r2SCAN+rVV10 run on Cs4NaPu3Br12 [Im-3m] finished: magnitude of ms(Pu) with SOC = 5.11 Bohr magnetons, net spin magnetisation including spin-orbit coupling = 16.59 μB per formula unit
DFT-r2SCAN run on intermetallic NiRh4Pt7 [#164] finished: magnitude of ms(Ni) with SOC = 1.06 Bohr magnetons, net spin magnetisation including spin-orbit coupling = 3.69 μB per formula unit
DFT-r2SCAN run on Al2 Ir1 Ni2 Pd1 Ti2 [#115] finished: magnitude of ms(Ni) with SOC = 0.45 Bohr magnetons
DFT-r2SCAN run on intermetallic Fe6RhIr5 [#65] finished: magnitude of ms(Fe) with SOC = 3.35 Bohr magnetons
DFT-r2SCAN run on intermetallic YbCoIn5 [#123] finished: magnitude of ms(Co) with SOC = 1.00 Bohr magnetons
r2SCAN+rVV10 run on AmICl [Pnma] finished: magnitude of ms(Am) with SOC = 6.45 Bohr magnetons, net spin magnetisation including spin-orbit coupling = 6.87 μB per formula unit
DFT-r2SCAN run on Na2LiHgF6 [P1] finished: magnitude of ms(Hg) with SOC = 0.33 Bohr magnetons, net spin magnetisation including spin-orbit coupling = 0.97 μB per formula unit
r2SCAN+U run on Cr1 O8 P2 Tl1 [#148] finished: magnitude of ms(Tl) with SOC = 0.20 Bohr magnetons, magnitude of ms(Cr) with SOC = 1.71 Bohr magnetons, net spin magnetisation including spin-orbit coupling = 1.00 μB per formula unit
r2SCAN+U run on Hg1 Mn1 O8 Se2 [#12] finished: magnitude of ms(Mn) with SOC = 4.19 Bohr magnetons
r2SCAN+rVV10 run on Ca2EuI6 (calcium europium iodide) [#12] finished: magnitude of ms(Eu) with SOC = 6.90 Bohr magnetons, net spin magnetisation including spin-orbit coupling = 6.98 μB per formula unit
r2SCAN+U run on CsKPuBr6 (cesium potassium plutonium bromide) [#9] finished: magnitude of ms(Pu) with SOC = 3.83 Bohr magnetons, net spin magnetisation including spin-orbit coupling = 3.87 μB per formula unit
r2SCAN+rVV10 run on CsPtUTe3 (cesium platinum uranium telluride) [#63] finished: magnitude of ms(U) with SOC = 1.90 Bohr magnetons